First-principles data

With the study of adsorption in BEEF-vdW (on RPBE's structures), we obtain for the (111) surface of Cu3AsTe4 (P-43m) (slab: large) a BEEF-vdW ensemble uncertainty in the H adsorption energy of 0.07 eV, a BEEF-vdW ensemble standard deviation of the CO adsorption energy of 0.13 eV and a BEEF-vdW ensemble uncertainty in the adsorption energy difference between H and CO of 0.14 eV.